Ni(NH3)4(NO2)2 (C2/m): calculated and measured properties

### Density
| source | value | notes |
|---|---|---|
| experiment | 1.82 g/cm³ | trans, monoclinic, 295 K |
| r2SCAN+U+rVV10 | 1.97 g/cm³ | calculated |
| r2SCAN+rVV10 | 2.019 g/cm³ | calculated |